Calculated properties

At the HSE12s level, In₄CN₂O (I4̄2m, tetragonal) shows an atomic volume of 15.7 Å³/atom.
At the DFT-HSE06 level, spinel In₂MgSe₄ shows a computed band gap of 1.82 eV.
At the DFT (LDA) level, CrCo₅ intermetallic (P4/mmm, tetragonal) shows a total magnetic moment per atom of 1.03 μB/atom.
According to DFT-HSE06, Sr2IrH5 (I4mm) (+2.4% uniaxial strain along [001]) has an average strain perpendicular to the loading direction of -0.460 %.